{"formula": "Bi(0001) on Ta-ended TaB2(0001) (aluminium diboride structure)", "xc": "r2SCAN+rVV10", "ideal work of separation [J m-2]": 1.70, "effective work of adhesion min(W_sep, 2γ_metal) [J m-2]": 0.62, "Young's contact angle [deg]": 0, "interfacial distance [Å]": 2.46}
{"formula": "C49 ZrSi₂ (001)/hexagonal HfB₂ (101̄1) stack", "xc": "r2SCAN+rVV10", "ideal work of separation [J m-2]": 2.88, "shortest interatomic distance across the interface [Å]": 2.05, "work function of ZrSi₂ minus that of HfB₂ [eV]": 0.08}
{"formula": "hexagonal Pr (0001)/hexagonal CdSe (112̄0) stack", "xc": "r2SCAN+rVV10", "remark": "this method failed a lab check: work of separation", "ideal work of separation [J m-2]": 1.85}
{"formula": "rhombohedral TlBiTe₂ (011̄2)/orthorhombic PbO (100) stack", "xc": "r2SCAN+rVV10", "ideal work of separation [J m-2]": 0.19, "shortest interatomic distance across the interface [Å]": 3.62, "interface dipole barrier [eV]": 0.14}
{"formula": "trigonal Te (101̄0)/rhombohedral Sb₂Te₃ (0001) stack", "xc": "r2SCAN+rVV10", "ideal work of separation [J m-2]": 0.25, "shortest interatomic distance across the interface [Å]": 3.41, "interface dipole barrier [eV]": 0.04}
{"formula": "trigonal PtSe₂ (0001)/monoclinic TaSb₂ (101̄) stack", "xc": "r2SCAN+rVV10", "ideal work of separation [J m-2]": 0.33, "shortest interatomic distance across the interface [Å]": 3.00, "work function of PtSe₂ minus that of TaSb₂ [eV]": 0.05}
{"formula": "cubic LaSe (100)/rhombohedral RbLuSe₂ (0001) stack", "xc": "r2SCAN+rVV10", "remark": "this method failed a lab check: work of separation", "ideal work of separation [J m-2]": 0.19}
{"formula": "hexagonal MnSb (101̄0)/cubic FeNi₃ (110) stack", "xc": "r2SCAN+rVV10", "ideal work of separation [J m-2]": 2.41, "shortest interatomic distance across the interface [Å]": 2.35, "work function of MnSb minus that of FeNi₃ [eV]": 0.26}